Simulation summary

optB86b-vdW gives I substituting for S in a sheet of GeSSe (1 in 12) (remark: doubtful) a work function of 5.89 eV.
DFT-PBEsol gives the (10-10) surface of hexagonal diamond (carbon) (H-terminated 4.3 Å slab) an electron affinity (EA) of 1.01 eV.